According to r2SCAN meta-GGA, Al<sub>3</sub>B<sub>5</sub>N<sub>8</sub> (P3m1) has a density of states N(E) averaged over approximately E<sub>F</sub> ± 0.4 eV of 0.165 states/eV per atom.